At the HSE06 level, In4GeS3 (space group I4/mmm) shows a ΔH$_{f}$ of -0.34 eV per atom.
At the MACE-MPA-0 (machine-learned potential) level, KBa$_{2}$TaO$_{5}$ (space group Immm) shows a ΔH$_{f}$ of -2.79 eV per atom.
At the r2SCAN level, NaAg$_{3}$TiSe$_{4}$ (space group P$\bar{4}$3m) shows a ΔH$_{f}$ of -0.75 eV per atom.
According to HSE06, ZrTi$_{2}$VGe$_{2}$ (space group P4mm) (remark: doubtful: it includes the strain energy of another functional's geometry) has a ΔH$_{f}$ of -0.54 eV per atom.
According to PBEsol, Ir4Sb4TeSe3 (space group R3) has a ΔH$_{f}$ of -0.44 eV per atom.
At the RPA@r2SCAN level, PtCl₂Br₂ (space group P2/m) (remark: doubtful: it includes the strain energy of another functional's geometry) shows a ΔH$_{f}$ of -0.41 eV per atom.
At the vdW-DF3-opt1 level, YPdGe2 (space group R-3m) shows a ΔH$_{f}$ of -0.77 eV per atom.
According to HSE06, BaGaN (space group P4/nmm) (remark: doubtful: it includes the strain energy of another functional's geometry) has a ΔH$_{f}$ of -0.43 eV per atom.
According to HSE06, VAgGa$_{2}$ (space group P4/mmm) has a ΔH$_{f}$ of -0.14 eV per atom.
At the r2SCAN+D3(BJ) level, Cu$_{2}$SnSiO$_{6}$ (space group Pmm2) (remark: not the ground state) shows a ΔH$_{f}$ of -1.58 eV per atom.
At the RPA@r2SCAN level, CsKBr2 (space group Fm-3m) shows a ΔH$_{f}$ of -2.06 eV per atom.
According to HSE06, Ta$_{3}$Se$_{2}$ (space group I4/mmm) (remark: doubtful: it includes the strain energy of another functional's geometry) has a ΔH$_{f}$ of -0.58 eV per atom.
At the HSE06 level, BaAlP$_{2}$O$_{8}$ (space group P$\bar{3}$m1) shows a ΔH$_{f}$ of -2.57 eV per atom.
According to MS-B86bl, Ba$_{2}$Ag (space group Amm2) has a ΔH$_{f}$ of -0.12 eV per atom.
According to LDA, Mg$_{3}$PtCu$_{2}$ (space group P4/mmm) (remark: doubtful: it includes the strain energy of another functional's geometry) has a ΔH$_{f}$ of -0.32 eV per atom.
At the optB88-vdW level, BaGe$_{2}$F$_{6}$ (space group Immm) shows a ΔH$_{f}$ of -2.82 eV per atom.
At the r2SCAN level, NiGa$_{2}$S$_{4}$ (nickel thiogallate) (space group I$\bar{4}$) shows a ΔH$_{f}$ of -0.68 eV per atom.
According to r2SCAN, CuIn$_{3}$P$_{2}$S$_{2}$ (space group P$\bar{4}$m2) has a ΔH$_{f}$ of -0.50 eV per atom.
According to SOGGA, HfZrSnC (space group P6$_{3}$mc) has a ΔH$_{f}$ of -0.90 eV per atom.
At the r2SCAN level, SrLaRu (space group Cmcm) shows a ΔH$_{f}$ of -0.03 eV per atom.
According to HSE06, PdSe5 (space group P2/m) has a ΔH$_{f}$ of -0.06 eV per atom.
According to PBEsol, Sn7STe6 (space group R-3m) has a ΔH$_{f}$ of -0.31 eV per atom.
At the HSE06 level, HfSi2 (space group P6222) shows a ΔH$_{f}$ of -0.50 eV per atom.
According to PBEsol, Hf3ScTi4Sb4 (space group I4mm) has a ΔH$_{f}$ of -0.63 eV per atom.